First-principles data

crystal & symmetry & system & functional & remark & lowest E$_{f}$ (antisite pair) [eV] \\
\hline
YMnSi & P4/nmm & - & r2SCAN & - & 2.83 \\
Zr$_{3}$AlC$_{2}$ MAX phase & P6$_{3}$/mmc, hexagonal & - & r2SCAN & - & 3.29 \\
orthorhombic gallium(III) telluride & Imm2, orthorhombic & elements: metals & r2SCAN & - & 2.78 \\
hexagonal Nb$_{3}$VTe$_{8}$ & P$\bar{6}$m2, hexagonal & - & r²SCAN+rVV10 & - & -0.07 \\
tetragonal pentatantalum trisilicide & - & - & r2SCAN & - & 4.44 \\
tetragonal Fe$_{14}$AlSi & P4/mmm, tetragonal & - & r2SCAN & - & -0.06 \\
MnFe3Al4 & P4/mmm & elements: metals & r2SCAN & - & 0.09 \\
trigonal NaCuMgTe$_{2}$ & P3m1, trigonal & - & r²SCAN+rVV10 & - & 0.08 \\
orthorhombic Ca$_{2}$MgSb$_{2}$ & Pnma, orthorhombic & - & r²SCAN+rVV10 & - & 1.11 \\
L12 Fe3Ga & Pm-3m & elements: metals & r2SCAN & - & 1.33 \\
pyroxmangite (MnSiO3) & P-1 & - & r²SCAN+U & - & 1.18 \\
orthorhombic BaCu$_{2}$Te$_{2}$ & Pnma, orthorhombic & - & r2SCAN & another defect is cheaper & 3.42 \\
Sc2InN & P63/mmc & - & r2SCAN & - & 3.64 \\
orthorhombic Y$_{2}$CuTe & Cmcm, orthorhombic & - & r²SCAN+rVV10 & - & 1.26 \\
cubic La$_{4}$Bi$_{3}$ & I$\bar{4}$3d, cubic & - & r2SCAN & - & 3.85 \\
trigonal Fe$_{5}$Sn & P$\bar{3}$m1, trigonal & - & r2SCAN & - & 0.18 \\